Computed values

Sc8Sb2TeSeI8 (space group P2/m) by r2SCAN → D_calc 4.89 g/cm^3, decomposition energy (negative if stable) 2 meV atom⁻¹, cohesive energy 3.97 eV atom⁻¹, DOS at the Fermi level 0.39 per eV per atom
Mg2CuAgSb2 (space group I-4c2) by r2SCAN → D_calc 6.12 g/cm^3, cohesive energy 2.81 eV atom⁻¹
Cs4Mg7Sb14 (space group P23) by r2SCAN+rVV10 → D_calc 4.57 g/cm^3, cohesive energy 2.57 eV atom⁻¹
CsB2C12 (space group P6/m) by r2SCAN → D_calc 2.07 g/cm^3, decomposition energy (negative if stable) 70 meV atom⁻¹, cohesive energy 6.99 eV atom⁻¹, DOS at the Fermi level 0.17 per eV per atom
LiGa2AsS2 (space group I-4m2) by r2SCAN → D_calc 3.78 g/cm^3, decomposition energy (negative if stable) 42 meV atom⁻¹, cohesive energy 3.58 eV atom⁻¹
Bi2S3 (space group P-3m1) by r2SCAN+D4 → D_calc 6.40 g/cm^3 [experimental value: Bi2S3 (bismuthinite, Pnma): density 6.78 g/cm³ (natural mineral)]
Mg6Rh3Sn (space group P4/mmm) by PBEsol → D_calc 5.48 g/cm^3, decomposition energy (negative if stable) 49 meV atom⁻¹, DOS at the Fermi level 0.29 per eV per atom
RhAsSe (space group P213) by r2SCAN → D_calc 8.02 g/cm^3, decomposition energy (negative if stable) 10 meV atom⁻¹, cohesive energy 4.28 eV atom⁻¹ [experimental value: RhAsSe (pyrite type, Pa-3): density 8.16 g/cm³ (298 K, X-ray density)]
Ba3Rh (space group P-31m) by r2SCAN+rVV10 → D_calc 4.44 g/cm^3, cohesive energy 3.31 eV atom⁻¹
FeAl2(PO4)3 (space group P-1) by r2SCAN+U → D_calc 3.41 g/cm^3, decomposition energy (negative if stable) 28 meV atom⁻¹
Sc4Hf2Tc3Al3 (space group P4/mmm) by r2SCAN → D_calc 6.94 g/cm^3, decomposition energy (negative if stable) 43 meV atom⁻¹, cohesive energy 5.32 eV atom⁻¹, DOS at the Fermi level 0.71 per eV per atom
CaZn2Si2 (space group I4/mmm) by r2SCAN → D_calc 4.22 g/cm^3, decomposition energy (negative if stable) 10 meV atom⁻¹, cohesive energy 3.21 eV atom⁻¹, DOS at the Fermi level 0.15 per eV per atom
CaSn2(OH)6 (space group R-3) by r2SCAN → D_calc 3.26 g/cm^3, decomposition energy (negative if stable) 57 meV atom⁻¹, cohesive energy 4.07 eV atom⁻¹
Zr4Mo3Re3Tc2 (space group P-6m2) by r2SCAN → D_calc 11.05 g/cm^3, decomposition energy (negative if stable) 28 meV atom⁻¹, cohesive energy 6.47 eV atom⁻¹, DOS at the Fermi level 0.96 per eV per atom
CaCuSF (space group P4/nmm) by r2SCAN → D_calc 4.29 g/cm^3, decomposition energy (negative if stable) 3 meV atom⁻¹, cohesive energy 4.73 eV atom⁻¹
TiNbCN (space group R3m) by r2SCAN → D_calc 6.64 g/cm^3, decomposition energy (negative if stable) 75 meV atom⁻¹, cohesive energy 7.10 eV atom⁻¹, DOS at the Fermi level 0.33 per eV per atom